Task: estimate the r2SCAN+rVV10 result for a Si atom (in Cl3Si; bonded to 3 Cl, and to Hf of the surface) of the adsorbed product of the step SiCl3* → SiCl2* + Cl* (earlier: Si2Cl6 dissociates at its bond to SiCl3; SiCl3 = trichlorosilyl) on pristine (-111) facet of m-HfO2 (θ = 0.76 nm⁻²) (remark: the product may have lower forms).
Answer: shortest Si–Cl bond 2.07 angstrom, max. Si-Cl bond distance 2.22 angstrom, silicon–hafnium bond distance to the surface 2.84 angstrom and height h above the top non-H atom of the adsorbate-free slab 1.5 angstrom